DFT results

| Compound | Case | Theory | Remark | Lowest single-hop vacancy migration barrier, charge +2 [eV] |
|---|---|---|---|---|
| V_O defect in amorphous InGaZnO4 | O environment 1Ga + 2Zn, 5-site mean | DFT-HSE06 | a learned potential made the glass; not checked against measurements | 0.95 |